## K3AcNp2Te6 (C2/m)
r²SCAN+rVV10 shifted to the HSE06 gap results
RI at 589 nm (close to the ab-plane normal): 2.45
refractive index at 589 nm in a direction 5° from the a axis: 2.81
b-axis refractive index at 589 nm: 3.21

## ZnAl4O7 (C2/c)
r²SCAN shifted to the HSE06 gap results
refractive index at 589 nm in a direction 22° from the a axis: 1.64
b-axis refractive index at 589 nm: 1.64
principal index of refraction at λ = 589 nm with vibration direction 41° from c: 1.67

## YSbO4 (P-1)
r²SCAN shifted to the HSE06 gap results
principal index of refraction at λ = 589 nm with vibration direction 26° from c: 1.94
principal refractive index at 589 nm (37° from b): 1.97
refractive index at 589 nm in a direction 15° from the a axis: 1.99

## Zr2ON2 (C2/m)
r²SCAN shifted to the HSE06 gap results
principal index of refraction at λ = 589 nm with vibration direction 40° from c: 2.45
refractive index at 589 nm in a direction 14° from the a axis: 2.61
b-axis refractive index at 589 nm: 3.08

## SnO2 (Pbcn)
r²SCAN shifted to the HSE06 gap results
RI at 589 nm (along a): 1.96
b-axis refractive index at 589 nm: 1.98
n (E ∥ c, λ = 589 nm): 2.01
experiment: SnO2 (cassiterite, P42/mnm): refractive index = 2 (at 589 nm, in the basal plane, average of the mineral's range), refractive index = 2.093 (single crystal, at 589 nm, along c)

## NaCuZrSe2S (C2/m)
r²SCAN shifted to the HSE06 gap results
refractive index along a* (λ = 589 nm): 2.84
b-axis refractive index at 589 nm: 3.55
n (E ∥ c, λ = 589 nm): 3.94

## Ca2Y3NpN6 (C2/m)
r²SCAN shifted to the HSE06 gap results
principal index of refraction at λ = 589 nm with vibration direction 24° from c: 2.86
refractive index at 589 nm in a direction 43° from the a axis: 3.15
b-axis refractive index at 589 nm: 3.19

## K2Cu2MnCl6 (C2/m)
r²SCAN+U+rVV10 shifted to the HSE06 gap results
principal index of refraction at λ = 589 nm with vibration direction 11° from c: 1.79
b-axis refractive index at 589 nm: 1.82
refractive index at 589 nm in a direction 20° from the a axis: 1.84

## YbReN3 (C2/c)
r²SCAN shifted to the HSE06 gap results
refractive index along a* (λ = 589 nm): 2.14
b-axis refractive index at 589 nm: 2.05
n (E ∥ c, λ = 589 nm): 2.72

## KBa3NpS6 (R-3c)
r²SCAN+rVV10 shifted to the HSE06 gap results
n_o(589 nm): 2.59
n (E ∥ c, λ = 589 nm): 2.51

## Rb3Tl4Cl8 (C2/m)
r²SCAN+rVV10 shifted to the HSE06 gap results
n (E ∥ c, λ = 589 nm): 1.78
refractive index along a* (λ = 589 nm): 1.89
b-axis refractive index at 589 nm: 1.89

## U2H2BrCl3 (P3m1)
r²SCAN+rVV10 shifted to the HSE06 gap results
n_o(589 nm): 2.36
n (E ∥ c, λ = 589 nm): 2.05